* initially bare Cu(110), after adsorbing 5.6 Br per nm², 0.72 nm² cell: r2SCAN+rVV10 (remark: from a provisional projection) mean Br-Cu ICOHP (added Br bonded to 2 Cu) -1.84 eV, mean Br-Cu bond order ICOBI (added Br bonded to 2 Cu) 0.28